First-principles data

Task: estimate the r²SCAN result for Sr3Cu4Au2 (space group C2/m).
Answer: reflectance (450 nm) 48 %, reflectance (550 nm) 47 %, reflectance (633 nm) 51 % and reflectance (650 nm) 51 %

Q: What does r²SCAN give for monoclinic Ca3 Ge1 Pt3 (space group C2/m, monoclinic)?
A: The reflectance (450 nm) is 43 %, the reflectance (550 nm) is 48 %, the reflectance (633 nm) is 50 % and the reflectance (650 nm) is 51 %.

Task: estimate the r²SCAN result for tetragonal Bi1 Ga2 Pt2 (space group I4/mmm, tetragonal).
Answer: reflectance (450 nm) 57 %, reflectance (550 nm) 61 %, reflectance (633 nm) 67 % and reflectance (650 nm) 68 %

Q: What does r²SCAN give for CaNi6Ga6 (space group Immm)?
A: The reflectance (450 nm) is 46 %, the reflectance (550 nm) is 55 %, the reflectance (633 nm) is 65 % and the reflectance (650 nm) is 66 %.

Task: estimate the r²SCAN result for Ca3Mg7Pt4 (space group C2/m).
Answer: reflectance (450 nm) 60 %, reflectance (550 nm) 69 %, reflectance (633 nm) 70 % and reflectance (650 nm) 70 %

Task: estimate the r²SCAN result for tetragonal Au5 Bi1 Cu1 (space group P4/mmm, tetragonal).
Answer: reflectance (450 nm) 61 %, reflectance (550 nm) 69 %, reflectance (633 nm) 70 % and reflectance (650 nm) 71 %

Task: estimate the r²SCAN result for orthorhombic Al10 Pd2 Sr1 (space group Cmcm, orthorhombic).
Answer: reflectance (450 nm) 69 %, reflectance (550 nm) 68 %, reflectance (633 nm) 70 % and reflectance (650 nm) 70 %

Task: estimate the r²SCAN result for orthorhombic Au2 Pt1 Zn2 (space group Cmmm, orthorhombic).
Answer: reflectance (450 nm) 51 %, reflectance (550 nm) 60 %, reflectance (633 nm) 67 % and reflectance (650 nm) 68 %

Q: What does r²SCAN give for orthorhombic Ca3 Mg4 Pt4 (space group Immm, orthorhombic)?
A: The reflectance (450 nm) is 48 %, the reflectance (550 nm) is 57 %, the reflectance (633 nm) is 62 % and the reflectance (650 nm) is 63 %.

Q: What does r²SCAN give for tetragonal Au1 Nb2 Zr2 (space group I4/mmm, tetragonal)?
A: The reflectance (450 nm) is 55 %, the reflectance (550 nm) is 60 %, the reflectance (633 nm) is 63 % and the reflectance (650 nm) is 63 %.

Task: estimate the r²SCAN result for orthorhombic N1 Pd2 Zr3 (space group Cmmm, orthorhombic).
Answer: reflectance (450 nm) 50 %, reflectance (550 nm) 49 %, reflectance (633 nm) 51 % and reflectance (650 nm) 52 %

Task: estimate the r²SCAN result for hexagonal Ag6 In1 Sb1 (space group P6̄m2, hexagonal).
Answer: reflectance (450 nm) 66 %, reflectance (550 nm) 67 %, reflectance (633 nm) 77 % and reflectance (650 nm) 76 %